Simulation summary

| Formula | Space group | Functional | Theoretical band gap Eg [eV] | experiment |
|---|---|---|---|---|
| La4Co2Ni | I-42d | DFT (r2SCAN) | 0.00 | - |
| phosphorus(V) chloride | C2/m | hybrid DFT (HSE06) | 3.14 | - |
| Sr3TiTaO7 | Imm2 | hybrid DFT (HSE06) | 0.00 | - |
| Ba(AsF6)2 | P1 | GW (G₀W₀@r2SCAN) | 11.04 | - |
| Cs2Pa3NpO12 | R-3m | hybrid DFT (HSE06) | 2.72 | - |
| CsCrTe2O8 | P-3 | hybrid DFT (HSE06) | 3.46 | - |
| Sc3ZnAl3 | Imm2 | DFT (r2SCAN) | 0.00 | - |
| ordered CdTe0.25Se0.75 | P-43m | GW (G₀W₀@r2SCAN) | 1.59 | - |
| BaBeTh2N4 | Cmcm | hybrid DFT (HSE06) | 1.81 | - |
| Na2Pb2US6 | C2/m | r2SCAN+rVV10 | 0.94 | - |
| Cr3Al | Pm-3n | hybrid DFT (HSE06) | 0.00 | - |
| PtZr6N4 | Cmcm | DFT (r2SCAN) | 0.00 | - |
| RaSrPb2O6 | Pmc2_1 | hybrid DFT (HSE06) | 0.88 | - |
| NbAu2 | I4/mmm | DFT (r2SCAN) | 0.00 | - |
| Rh3Sb | P6_3/mmc | hybrid DFT (HSE06) | 0.00 | - |
| ScMgAl2 | P4/mmm | DFT (r2SCAN) | 0.00 | - |
| CsPuWO6 | Imma | hybrid DFT (HSE06) | 2.34 | - |
| Cs2Pb(SO4)2 | R-3m | DFT (r2SCAN) | 4.91 | - |
| alpha′-gallium sesquisulfide | Cc | hybrid DFT (HSE06) | 2.95 | band gap = 3.2 eV |
| RbCdAsF6 | P312 | hybrid DFT (HSE06) | 5.62 | - |
| CuAg2Au2Zn | Pmc2_1 | DFT (r2SCAN) | 0.00 | - |
| PdCr(NH3)4O4 | I41/amd | hybrid DFT (HSE06) | 4.04 | - |
| Rb3Ru2O8 | R-3m | DFT (r2SCAN) | 0.00 | - |
| SrYIn4O8 | R3m | DFT (r2SCAN) | 0.00 | - |